Calculated properties

Formula & Space group & Case & Method & Remark & Result \\
\hline
Zr2SnSSe5 & Cm & (001)-plane biaxial strain: +0.8% & rev-vdW-DF2 & - & ΔE vs. the undeformed cell 1.046 meV per atom; direction-averaged in-plane stress σ_ip (positive for tension) 0.872 GPa \\
SrHg2InBi & C2/m & (010)-plane biaxial strain: +2% & MACE-MPA-0 (machine-learned potential) & - & ΔE vs. the undeformed cell 2.579 meV per atom; direction-averaged in-plane stress σ_ip (positive for tension) 0.675 GPa \\
stannite Cu2ZnSiTe4 & I-42m & -3% uniaxial strain along [110] & DFT (PBEsol) & - & ΔE vs. the undeformed cell 5.691 meV per atom; uniaxial stress (tension positive) -2.153 GPa \\
Hf2SnS5Se & P3m1 & (0001)-plane biaxial strain: +3% & rev-vdW-DF2 & doubtful: two programs disagree under rev-vdW-DF2 & ΔE vs. the undeformed cell 18.24 meV per atom \\
ordered LaIr2Ge0.5Si1.5 & P-4m2 & (001)-plane biaxial strain: -1.2% & DFT (PBEsol) & - & ΔE vs. the undeformed cell 4.458 meV per atom; direction-averaged in-plane stress σ_ip (positive for tension) -3.287 GPa \\
Zr3MoRu2Si3 & Amm2 & ε_[001] = -1%, uniaxial & r2SCAN meta-GGA & - & ΔE vs. the undeformed cell 1.530 meV per atom; uniaxial stress (tension positive) -2.803 GPa \\
UFeS3 & Cmcm & ε_[001] = +0.8%, uniaxial & SevenNet-l3i5 (machine-learned potential) & - & ΔE vs. the undeformed cell 0.373 meV per atom; uniaxial stress (tension positive) 0.871 GPa \\
W6Cu7 & R-3m & +3% strain along [1-100], no Poisson relaxation & SevenNet-0 (machine-learned potential) & - & ΔE vs. the undeformed cell 10.24 meV per atom; uniaxial stress (tension positive) 8.424 GPa \\
Na2CuSbS4 & Amm2 & +3% biaxial strain in the (001) plane, other dimensions held & MACE-MPA-0 (machine-learned potential) & doubtful: it relaxed to a cell whose proportions differ from the given one's by over 8% & ΔE vs. the undeformed cell 11.53 meV per atom; direction-averaged in-plane stress σ_ip (positive for tension) 2.269 GPa \\
FeCoB2 & Amm2 & (100)-plane biaxial strain: +3% & DFT (PBEsol) & doubtful & ΔE vs. the undeformed cell 15.81 meV per atom \\
CrCu2ZnN & P4/mmm & (001)-plane biaxial strain: -1.5% & MACE-MPA-0 (machine-learned potential) & - & ΔE vs. the undeformed cell 3.250 meV per atom; direction-averaged in-plane stress σ_ip (positive for tension) -3.070 GPa \\
Hf6RhPb2 & P-62m & ε_[0001] = -1%, uniaxial & r2SCAN meta-GGA & doubtful & ΔE vs. the undeformed cell 0.715 meV per atom \\
CoIn3 & P42/mnm & +2.25% uniaxial strain along [110] & DFT (PBEsol) & - & ΔE vs. the undeformed cell 3.905 meV per atom; uniaxial stress (tension positive) 2.757 GPa \\
BiNbO4 & Cmc21 & +2% strain along [100], no Poisson relaxation & PET-OMat-S (machine-learned potential) & - & ΔE vs. the undeformed cell 5.386 meV per atom; uniaxial stress (tension positive) 5.713 GPa \\
NaSrHfNbO6 & F-43m & (001)-plane biaxial strain: +3% & SevenNet-0+D3(BJ) (machine-learned potential) & - & ΔE vs. the undeformed cell 28.26 meV per atom; direction-averaged in-plane stress σ_ip (positive for tension) 10.70 GPa \\
NiMoF6 & R-3 & +2.4% strain along [0001], no Poisson relaxation & MACE-MPA-0 (machine-learned potential) & - & ΔE vs. the undeformed cell 2.073 meV per atom; uniaxial stress (tension positive) 1.957 GPa \\
rock-salt SnTe & Fm-3m & -2.4% uniaxial strain along [001], other dimensions held & OFR2 & - & ΔE vs. the undeformed cell 7.619 meV per atom; uniaxial stress (tension positive) -3.573 GPa \\
Pb3SnMgTe5 & R3m & ε_[11-20] = -1%, uniaxial & PET-OMAD-S (machine-learned potential) & - & ΔE vs. the undeformed cell 0.353 meV per atom; uniaxial stress (tension positive) -0.365 GPa \\
KSrCO3F & P-6m2 & (0001)-plane biaxial strain: -2% & PET-OMAD-S (machine-learned potential) & - & ΔE vs. the undeformed cell 5.020 meV per atom; direction-averaged in-plane stress σ_ip (positive for tension) -2.664 GPa \\
ordered Sn1.5GeSi0.5N4 & R3m & ε_[1-100] = -0.5%, uniaxial & PET-OMat-S (machine-learned potential) & - & ΔE vs. the undeformed cell 0.308 meV per atom; uniaxial stress (tension positive) -1.688 GPa \\
Cd3HgSe4 & Pm & -1.2% biaxial strain in the (100) plane & Stillinger-Weber (force field) & - & ΔE vs. the undeformed cell 2.747 meV per atom; direction-averaged in-plane stress σ_ip (positive for tension) -1.329 GPa \\
tetragonal ZrO2 & - & [100]–[001] shear strain: +0.75% & r2SCAN meta-GGA & - & ΔE vs. the undeformed cell 0.065 meV per atom; σ_shear 0.223 GPa \\
ordered Ga0.75Al0.25P0.25Sb0.75 & R3m & (0001)-plane biaxial strain: -0.5% & PET-OMAD-S (machine-learned potential) & - & ΔE vs. the undeformed cell 0.440 meV per atom; direction-averaged in-plane stress σ_ip (positive for tension) -0.552 GPa \\
Bi6S2Te7 & C2/m & -1.5% biaxial strain in the (100) plane & rev-vdW-DF2 & - & ΔE vs. the undeformed cell 4.295 meV per atom; direction-averaged in-plane stress σ_ip (positive for tension) -1.295 GPa \\